DFT results

Compound; Symmetry; Functional; E_f [eV per atom]
CrAg₃Te₄; Ima2, #46; PET-OMat-S (machine-learned potential); -0.02